DFT results

orthorhombic GaAlZnV (Pmm2, orthorhombic), 4:4 superlattice by DFT (r2SCAN) => E_form -0.18 eV/atom
trigonal Cu2Ni2NbTi (P-3m1, trigonal) by DFT-PBEsol => E_form -0.15 eV/atom